Simulation summary

DFT (PBEsol) gives Cu substituting for As in Ag3AsS4 (Pmn21) (1 in 4) a substitutional energy of 1.5 eV.
HSE06 hybrid DFT predicts that the point defect Hf_Ti in Ir2Sn3Ti3 (P-62m, no. 189) (1/9 substitution) has a substitutional energy of 0.0 eV.
DFT (PBEsol) predicts that the point defect S_O (site 1 of 3) in O5PW (C2/c, no. 15) (1/20 substitution) has a substitutional energy of 3.1 eV.
HSE06 hybrid DFT predicts that Pt substituting for Ir (site 1 of 2) in Sc2Ir3Rh3B4 (P2/m) (1 in 6) has a substitutional energy of 0.5 eV.